Simulation summary

AgCoPO<sub>4</sub> (P-1) | r2SCAN+U | rms vibrational amplitude of silver along a single axis at T = 0 K: 0.049 Å | rms vibrational amplitude of cobalt along a single axis at T = 0 K: 0.043 Å | rms vibrational amplitude of phosphorus along a single axis at T = 0 K: 0.041 Å | rms vibrational amplitude of oxygen along a single axis at T = 0 K: 0.060 Å
MgIn<sub>2</sub>TiO<sub>6</sub> (R3) | DFT (r2SCAN) | highest polar longitudinal optical phonon frequency: 707 cm⁻¹
Sn<sub>5</sub>Te<sub>6</sub> (R-3m) | r2SCAN+rVV10 | distance between the nearest tin and tellurium atoms: 2.96 Å
Fe<sub>3</sub>OF<sub>5</sub> (C2/m) | r2SCAN+U | rms vibrational amplitude of iron along a single axis at T = 0 K: 0.042 Å | rms vibrational amplitude of oxygen along a single axis at T = 0 K: 0.058 Å | rms vibrational amplitude of fluorine along a single axis at T = 0 K: 0.063 Å
BaFeN<sub>2</sub> (Cmce) | DFT (r2SCAN) | rms vibrational amplitude of barium along a single axis at T = 298 K: 0.097 Å | rms vibrational amplitude of iron along a single axis at T = 298 K: 0.080 Å | rms vibrational amplitude of nitrogen along a single axis at T = 298 K: 0.107 Å
Be<sub>3</sub>Mn<sub>4</sub>Si<sub>3</sub>O<sub>12</sub>Se (P-43n) | r2SCAN+U and HSE06 | maximum thickness-shear electromechanical coupling coefficient k²: 1.1 % | thin-film piezo coefficient e31f (max.): 0.21 C m⁻² | energy harvesting figure of merit in the optimum orientation: 0.76 GPa
MnP<sub>2</sub>O<sub>7</sub> (P2<sub>1</sub>) | r2SCAN+U (remark: without LO-TO splitting) | maximum zone-center phonon frequency (no LO-TO splitting): 1234 cm⁻¹
ZnMnCr2F8 (C2/m), at 300 K | r2SCAN+U | percentage ratio of third-order to harmonic forces under classical thermal sampling: 22 | % of heat-carrying phonon scattering from 4ph processes: 14 | wave-like tunneling share of κ<sub>L</sub> in percent: 13
Bi<sub>3</sub>InS<sub>6</sub> (R3m), at T = 300 K | r2SCAN+rVV10 | upper cut-off frequency enclosing 50% of the integrated spectral thermal conductivity κ(ω) for 100 nm grains: 37 cm⁻¹ | upper cut-off frequency enclosing 90% of the integrated spectral thermal conductivity κ(ω) for 100 nm grains: 163 cm⁻¹
Ca<sub>2</sub>ZnWN<sub>4</sub> (Pmn2<sub>1</sub>) | DFT (r2SCAN) | highest polar longitudinal optical phonon frequency: 925 cm⁻¹
BaSr<sub>2</sub>O<sub>3</sub> (P-3m1) | DFT (r2SCAN) | hole polaron binding energy (Fröhlich model): 272 meV | Fröhlich binding energy for electrons: 153 meV
NaLi<sub>3</sub>(NH<sub>2</sub>)<sub>4</sub> (I-4) | DFT (r2SCAN) | theoretical E<sub>g</sub>: 3.2 eV